{"compound": "α-Al2O3", "space_group": "R-3c", "system": "Si on Al's site, charge -1, no free-carrier scattering, 1e20 defects/cm³, averaged over directions", "method": "r2SCAN + T-matrix and Boltzmann transport", "remark": "this method missed its lab check on dopants that give free carriers; the defect's scattering is probably a little low", "decrease in the lattice contribution to the thermal conductivity at 300 K [%]": 28, "additional thermal resistivity at 300 K [m K/kW]": 9.9}
{"compound": "free pair of neutral fluorine and tungsten atoms", "system": "lowest state found, referenced to the free atoms", "method": "scalar-relativistic Hartree-Fock", "remark": "not checked against measurements; lacks spin-orbit coupling, which matters here", "interaction energy at a separation of 0.8 Å [eV]": 167.5, "interaction energy at a separation of 0.9 Å [eV]": 98.76, "interaction energy at a separation of 1 Å [eV]": 59.02, "interaction energy at a separation of 1.1 Å [eV]": 35.15, "interaction energy at a separation of 1.2 Å [eV]": 20.35, "interaction energy at a separation of 1.3 Å [eV]": 11.18}